Computed values

compound & space group & system & functional & result \\
\hline
Lu1 Si2 Sr1 Zn2 & P-3m1 & - & HSE06 & density of states within about 0.2 eV of the Fermi level 0.376 states/eV per atom \\
C6 Si1 Sn3 & R3m & - & r²SCAN+rVV10 & density of states within about 0.2 eV of the Fermi level 0.085 states/eV per atom \\
Zr2Ag3 & P4/nmm & -2% biaxial strain in the (100) plane & PBEsol & density of states within about 0.2 eV of the Fermi level 0.594 states/eV per atom; energy relative to the unstrained cell 3.568 meV/atom; mean in-plane stress, positive in tension -1.588 GPa \\
C6 Pb1 Si3 & Cm & at 10 GPa & AM05 & density of states within about 0.2 eV of the Fermi level 0.177 states/eV per atom \\
As1 B3 N2 & P3m1 & at 2 GPa & WC & density of states within about 0.2 eV of the Fermi level 0.083 states/eV per atom \\
Hf1 Nb2 S6 & P-31m & - & rVV10 & density of states within about 0.2 eV of the Fermi level 0.589 states/eV per atom; shear modulus (Hill average) 29.06 GPa; Young's modulus (Hill average) 71.82 GPa; elastic constant C11 144.9 GPa; elastic constant C12 33.55 GPa; elastic constant C13 13.14 GPa \\
ScHfRuCo & F-43m & - & HISS+SOC & density of states within about 0.2 eV of the Fermi level 0.130 states/eV per atom \\
Au1 C2 Y1 & Amm2 & on the lattice of YRhC2 & SCAN & density of states within about 0.2 eV of the Fermi level 0.219 states/eV per atom; mean Fermi velocity 5.543 10⁵ m/s \\
Ba1 Cu1 Mg1 & P4/nmm & - & PBEsol & density of states within about 0.2 eV of the Fermi level 0.748 states/eV per atom; shear modulus (Hill average) 10.88 GPa; Young's modulus (Hill average) 27.42 GPa; elastic constant C11 41.68 GPa; elastic constant C12 17.39 GPa; elastic constant C13 13.96 GPa \\
Ta2 V5 & I4/mmm & - & rMS-RPBEl & density of states within about 0.2 eV of the Fermi level 1.554 states/eV per atom \\
BaPtAl6 & P4/mmm & - & BLYP & density of states within about 0.2 eV of the Fermi level 0.313 states/eV per atom \\
L12 TiIr3 & Pm-3m & - & PBEsol & density of states within about 0.2 eV of the Fermi level 0.666 states/eV per atom; mean Fermi velocity 4.910 10⁵ m/s; Drude plasma energy (mean over directions) 6.141 eV; resistivity times mean free path, ρλ (mean over directions) 7.575 10⁻¹⁶ Ω m² \\